{"formula": "reaction MoH2(EtCp)2* → MoH2(EtCp)* + (EtCp)* on Mo(110) precovered with 1.7 (EtCp) per nm²", "case": "slab cell with a surface area of 1.75 nm²", "xc": "rev-vdW-DF2", "remark": "this method missed its lab check on clean surfaces' barriers; an adsorbate's ring lies on the surface, and has nearly left its metal; only an estimate, as no saddle converged", "activation barrier relative to the adsorbed reactant [eV]": 0.74}
{"formula": "reaction Rh(C2H4)2(acac)* → Rh(C2H4)(acac)* + C2H4* on Rh(111) precovered with 15.9 Zn per nm²", "case": "1.57 nm² cell, acac: acetylacetonate", "xc": "rev-vdW-DF2", "remark": "this method missed its lab check on clean surfaces' barriers", "activation barrier relative to the adsorbed reactant [eV]": 0.70, "transition-state energy referenced to the vapour-phase reactant [eV]": -0.10}
{"formula": "CCHCC(ads) → CHC(ads) + C2(ads) on Ir(100)", "xc": "RPBE//rev-vdW-DF2", "activation barrier relative to the adsorbed reactant [eV]": 1.49}
{"formula": "reaction Al(CH3CH(CH2)CH3)2(iPr-amd)* → Al(CH3CH(CH2)CH3)(iPr-amd)* + CH3CH(CH2)CH3* on Al/Cu-terminated η2-CuAl(001) (axes b < c < a)", "case": "iPr-amd: N,N'-diisopropylacetamidinate", "xc": "optB88-vdW//rev-vdW-DF2", "remark": "the same calculation in rev-vdW-DF2 missed its lab check", "activation barrier relative to the adsorbed reactant [eV]": 0.31, "transition-state energy referenced to the vapour-phase reactant [eV]": -1.35}
{"formula": "decomposition of surface-bound CH3NCH to surface-bound CH3N and CH on aluminum-terminated NiAl(100)", "xc": "r2SCAN+rVV10//rev-vdW-DF2", "remark": "the same calculation in rev-vdW-DF2 missed its lab check", "activation barrier relative to the adsorbed reactant [eV]": 1.28}
{"formula": "N2O* → N2* + O* on Ru(0001) precovered with 9.8 CO/nm²", "case": "slab cell with a surface area of 1.02 nm²", "xc": "rev-vdW-DF2", "remark": "this method missed its lab check on clean surfaces' barriers", "activation barrier relative to the adsorbed reactant [eV]": 0.49, "ETS − E(separately adsorbed products) [eV]": 3.20, "transition-state energy referenced to the vapour-phase reactant [eV]": -0.33, "ETS(covered) − ETS(clean), both relative to the gas phase [eV]": 0.88}
{"formula": "reaction Ni(iPr-dad)2* → Ni(iPr-dad)* + iPr-dad* on Ni/Si-terminated NiSi(010) (axes b < a < c)", "case": "iPr-dad: 1,4-diisopropyl-1,4-diazabutadiene", "xc": "optB88-vdW//rev-vdW-DF2", "remark": "the same calculation in rev-vdW-DF2 missed its lab check; the surface itself rearranges; the barrier may be far too high, as the path may not begin at the reactant's lowest pose; the saddle is mainly another motion than the bond's breaking", "activation barrier relative to the adsorbed reactant [eV]": 0.75, "transition-state energy referenced to the vapour-phase reactant [eV]": -2.65}
{"formula": "CH3CNCH3(ads) → CH3CNCH2(ads) + H(ads) on Al/Cu-terminated θ-CuAl2(101)", "xc": "optB88-vdW//rev-vdW-DF2", "remark": "the same calculation in rev-vdW-DF2 missed its lab check", "activation barrier relative to the adsorbed reactant [eV]": 1.06}
{"formula": "F-transfer step from adsorbed POF3 to the Pt(111) surface, POF3* → PF2O* + F*", "xc": "RPBE//rev-vdW-DF2", "remark": "the saddle is mainly another motion than the bond's breaking; the reactant is unbound in this method, so this means little", "activation barrier relative to the adsorbed reactant [eV]": 1.16}
{"formula": "the reaction Zr(CH3)Br3* → ZrBr3* + CH3* on Al-terminated D023-ZrAl3(110)", "xc": "RPBE//rev-vdW-DF2", "remark": "the saddle has no imaginary mode on a rigid slab", "activation barrier relative to the adsorbed reactant [eV]": 0.49}
{"formula": "HCl* dissociation to Cl* + H* on Si-terminated CoSi2(111) at a preadsorbed N density of 5.4 nm⁻²", "case": "slab cell with a surface area of 1.12 nm²", "xc": "optB88-vdW//rev-vdW-DF2", "remark": "the same calculation in rev-vdW-DF2 missed its lab check on clean surfaces' barriers; the surface itself rearranges; the layer rearranges into a lower form than its reference; an adsorbed state may be short-lived; only a state on top of the layer, and a chemisorbed one may have been missed; counts from the reactant's rearranged layer; may include a further rebuilding of the surface; the layer is metastable", "activation barrier relative to the adsorbed reactant [eV]": 0.23}